Simulation summary

| Crystal | Symmetry | System | Functional | Remark | Result |
|---|---|---|---|---|---|
| an O vacancy with added H near the interface of orthorhombic Hf0.5Zr0.5O2(100) on amorphous SiO2 | - | 1.8 Å into the orthorhombic Hf0.5Zr0.5O2 from interface 2 | TASK | one site in one model; the same calculation in HSE06 missed its lab check | ε(+1/-1) − E_VBM (orthorhombic Hf₀.₅Zr₀.₅O₂) 4.45 eV |
| excess Ag atom in non-crystalline Ga₂O₃ | - | charge +1, mean over cells | DFT (r2SCAN) | a learned potential made the glass | atoms-in-molecules charge of Ag in the pre-migration state 0.66 e; total spin moment at the initial state (IS) of the hop 0.0 Bohr magnetons; distance from Ag to its nearest atom at the start of migration 2.23 Å; distortion energy of the amorphous matrix in the initial state of migration 0.45 eV |
| RhAl | Pm3̄m | vacancy-mediated titanium diffusion, on Al's site, paired with a vacancy of Al | RPBE on r2SCAN geometries | not checked against measurements | impurity–vacancy binding energy (positive if attractive) 0.07 eV |
| slab model of the orthorhombic Pca21 ZrO₂ (001) surface (free-standing, 6 cation layers) | - | polar axis c, 1×2 cell, with 2 × (OH⁻ added on the positive face and H⁺ added on the negative face), doped with 1 La for Zr and 1 F for O per 53 Å² cell, dopants in the outermost cation layer at the polarization's negative face | r2SCAN+rVV10 | not checked against measurements; sensitive to the arrangement of H | doping-induced change in the vacuum level difference (positive polar surface minus negative polar surface) -0.11 eV |
| [Co(C₆H₁₈N₄)(H₂O)₂]²⁺ complex in water | - | octahedral, quartet, ligand bound by 4 amine N; ligand, in any protonation state: triethylenetetramine | ωB97M-V/SMD//B3LYP-D4 with no outer waters | - | Wiberg bond order between cobalt and the ligand's amine nitrogen 0.20; WBI for the Co–O_water bond 0.13 |
| amorphous multicomponent oxide with In, Ga and Zn cations in a mole ratio of 3:2:1 | - | Zn atom (bonded to 4 O; 3.57 Å from the defect) at interstitial H (charge -1; as H on metal; nearest metals In at 1.8 Å, In at 2.2 Å, Ga at 3.0 Å, Zn at 3.6 Å and In at 3.7 Å) | DFT (r2SCAN) | such values missed their lab check; a learned potential made the glass; usually not the lowest form at this charge; includes a lasting rearrangement of the glass | ⁶⁷Zn quadrupolar coupling constant C_Q 20.9 MHz; quadrupole asymmetry parameter η 0.71 |
| aqueous cleavage of the Si-H bond of Si-H at a corner of a ten-atom cage cut from silicon and capped with H, as on a (111) face (a cluster model of silicon) by HF with H3O⁺ | - | 3 further explicit waters, etchant at 1 mol/L, its parts already together, direct path with no adduct | ωB97M-V/SMD//B3LYP-D4 | this method missed its lab check | free energy of the pre-reaction complex with respect to the isolated reactants at 25 °C 32.0 kJ mol⁻¹; relative Gibbs free energy of the TS for Si–F formation, Si–H cleavage and H transfer at 25 °C (separated reactants = 0) 143.0 kJ mol⁻¹; ΔG(separated reactants → product complex) at 25 °C -34.1 kJ mol⁻¹ |
| monolayer puckered GeS (free-standing) containing F_S | - | - | hybrid DFT (HSE06) | a lower bound, as the guest's own compounds aren't counted; not checked against measurements | formation energy at q = 0 under germanium-rich conditions with F₂ gas as the fluorine source -1.58 eV; formation energy at q = 0 under sulfur-rich conditions with F₂ gas as the fluorine source -1.14 eV |